the tetragonal Sr$_{16}$Rh$_8$Ta$_7$PO$_{48}$ (100) surface [#87] was studied in r2SCAN (remark: may be polar), where its surface formation energy equals 1.47 J/m².

The (111) surface of ceria (CeO2) [Fm-3m] was studied in r2SCAN, where its surface formation energy equals 0.86 J/m². As measured, CeO2 (Fm-3m) has a mean surface energy of 1.16 J/m² (surface enthalpy, anhydrous surface, averaged over facets, calorimetry on nanoparticles).